- Ra3SnSi3Se (Cc), start: r²SCAN: G0W0 from r2SCAN least direct gap by G0W0 from r2SCAN 1.56 eV, excess of the least direct gap over the band gap by G0W0 from r2SCAN 0.00 eV
- HgSn7S8 (Pmc21), interstitial H: r2SCAN+rVV10, against HSE06's band edges defect's donor level, below the conduction-band bottom 1.01 eV, defect's acceptor level, above the valence-band top 0.60 eV, defect's deepest level, from the nearer band edge 0.60 eV, formation energy of interstitial H⁺ at the valence-band top 0.64 eV
- Ca₁₀FeMo₉O₄₀ (I4̄): r2SCAN+U volume 13 Å³/atom
- Pt₂AlO₆ (P4₂/mnm): r2SCAN meta-GGA energy of formation -1.4 eV/atom
- HfTaN₂ (P6₃/mmc): r2SCAN meta-GGA shear modulus 149 GPa, Young's modulus 385 GPa
- Cu3Ge2Nb2O12 (Pn-3): r2SCAN+U computed gap's slope with the logarithm of the volume -1.25 eV, gap's slope with pressure 5.3 meV per GPa, computed least direct gap's slope with the logarithm of the volume -1.25 eV, growth of the moments for 1% more volume 0.08 %
- ordered CaSe₀.₇₅S₀.₂₅ (Pm3̄m): G0W0 with spin-orbit coupling computed band gap 4.0 eV
- LiFeO₂(001) surface (C2/m): r2SCAN meta-GGA surface energy 0.9 J/m2